First-principles data

- CH3C/MoSi2(110) (tetragonal phase, Mo/Si-terminated): optB88-vdW//rev-vdW-DF2 (remark: the same calculation in rev-vdW-DF2 missed its lab check) formation energy (against CH4(g) and H2(g)) 0.93 eV
- SiClCH2CHCH2(ads) on IrSi(011) (b < a < c setting) with outermost Si layer: optB88-vdW//rev-vdW-DF2 (remark: the same calculation in rev-vdW-DF2 missed its lab check) formation energy (against CH4(g), SiH4(g), HCl(g) and H2(g)) -0.05 eV